DFT results

SevenNet-l3i5 (machine-learned potential) gives Nb₆NiPt (space group Pm3̄, #200) a volume of 17 Å3/atom.
r²SCAN+D3(BJ) predicts that ZrSn₃TeS₇ (space group Pm, #6) has a volume of 24 Å3/atom.
DFT (PBEsol) predicts that SrIr2O6 (space group P-31m) (+2.25% uniaxial strain along [0001]) has a volume of 14 Å3/atom.
HSE06+D3 predicts that alpha-O (space group C2/m, #12) (C2/m starting geometry) has a volume of 19 Å3/atom.